{"formula": "the gas-phase reaction SiCl3N(C(CH3)(NCH(CH3)2))(CH(CH3)2) → SiCl3N(C(CH3)(NCHCH3))(CH(CH3)2) + CH3", "xc": "optB88-vdW//PBE0-D3(BJ)", "remark": "not checked against measurements", "298 K enthalpy of reaction [kJ/mol]": 292.0}
{"formula": "clean NiAl(110)", "case": "Si atom (in Cl5Si2; bonded to 3 Cl and Si) of reacted Si2Cl6 (split into Cl5Si2 (on Ni) and Cl (on Al and Ni)), adsorbed at a surface density of 1.08 × 10¹⁴ per cm²", "xc": "RPBE ΔSCF on r²SCAN+rVV10 geometries", "remark": "not checked against measurements; other products may be lower", "ΔBE(Si 2p3/2) vs. Si bonded to 3 Cl and Si in Si2Cl6(g) after adding Φ of the adsorbate-free surface [eV]": -2.24}
{"formula": "Al3Sc", "sg": "Pm-3m", "case": "randomly placed interstitial N atoms, 2.9 per 100 lattice sites", "xc": "PBEsol", "smallest nearest-neighbour separation between nitrogen atoms [Å]": 2.91, "d_min(N–Sc) [Å]": 2.11, "d_min(N–Al) [Å]": 2.00, "smallest nearest-neighbour separation between scandium atoms [Å]": 3.89, "d_min(Sc–Al) [Å]": 2.80, "smallest nearest-neighbour separation between aluminum atoms [Å]": 2.83}
{"formula": "gas-phase dissociative ionization e⁻ + Ti(NH2)(NMe2)2 → Ti(NH2)(NMe2) + NMe2⁺ + 2 e⁻", "xc": "PBE0-D3(BJ)//ωB97X-D3(BJ)", "remark": "not checked against measurements; a structure keeps a stray imaginary mode; a ground state's spin is unsure; the ion is taken intact, though it has a lower isomer", "thermodynamic threshold (T = 0 K) [eV]": 12.13}
{"formula": "the reaction cyclo[CH2CH2CH2CH2CH2CH2]* → cyclo[CH2CH2CH2CH2CH2CH]* + H* on Mo/N-terminated β-Mo2N(001)", "xc": "harmonic transition-state theory on rev-vdW-DF2", "remark": "this method missed its lab check on barriers", "log10(kf/s⁻¹) at 200 °C": 5.9, "log10(kf/s⁻¹) at 300 °C": 7.0, "log10(kf/s⁻¹) at 400 °C": 7.7, "log10 of the reverse reaction rate per site in s⁻¹ at unit coverages and 300 °C": 5.4, "log10 γ at 300 °C, γ = reaction probability per gas-surface collision": -2.6}
{"formula": "Ru", "sg": "Fm-3m", "case": "substitutional Y solute on the Ru site at a coherent (111) twin boundary", "xc": "r²SCAN", "yttrium Bader net charge at the nearest site to the fault plane [e]": 1.48, "nearest-neighbor distance of Y on the site nearest the fault plane [Å]": 2.748, "Bader charge on Y in the bulk-like region far from the fault [e]": 1.52, "Y nearest-neighbour distance far from the fault plane [Å]": 2.801, "defect relaxation volume away from the fault, in the bulk-like region [Å^3]": 11.6}
{"formula": "the gas-phase reaction SnH3I → SnH3 + I", "xc": "ωB97M-V//PBE0-D3(BJ)", "bond dissociation enthalpy at 298 K [kJ/mol]": 259.9, "Gibbs free energy of reaction at 298 K and 1 bar [kJ/mol]": 223, "Gibbs free energy of reaction at 500 K and 1 bar [kJ/mol]": 197, "Gibbs free energy of reaction at 700 K and 1 bar [kJ/mol]": 172}
{"formula": "gaseous AlF3(OMe2)", "xc": "PBE0-D3(BJ)", "d(Al-F), centre to ligand [Å]": 1.654, "d(Al-O), centre to ligand [Å]": 1.898, "partial charge on the central Al from IAO population analysis [e]": 1.65, "q(Al) of the central atom from Bader analysis [e]": 2.58}